- ScSbSe2Te [Cm], sheet, 2 layers: r2SCAN+D3(BJ) (remark: doubtful: the gap is so narrow that the bands may be inverted) conduction-band effective mass 0.35 m_0